Calculated properties

| formula | theory | remark | segregation energy from its most stable site in bulk Mo (negative if bound) [eV] |
|---|---|---|---|
| H diffusion along the Σ9 (114)[1-10] symmetric tilt grain boundary in bcc Mo | DFT (PBEsol) | the same calculation in r2SCAN missed its lab check | -0.97 |